[DFT-PBEsol] In6N5P (P3m1), -0.8% equibiaxial strain in (0001): density of states within about 0.4 eV of the Fermi level = 0.072 states/eV per atom, energy relative to the unstrained cell = 1.607 meV/atom, mean in-plane stress, positive in tension = -1.734 GPa
[rVV10] lead bismuth niobium oxide (Pb2BiNbO6) (Pmm2): calculated band gap = 1.26 eV
[DFT-PBE] lead hafnium niobium oxide (Pb2HfNbO6) (P4/mmm): volume = 14.0 Å³/atom
[DFT-PBEsol] AlNbO4 (Pbcn), -1.2% biaxial strain in the (001) plane: energy relative to the unstrained cell = 3.727 meV/atom, mean in-plane stress, positive in tension = -5.033 GPa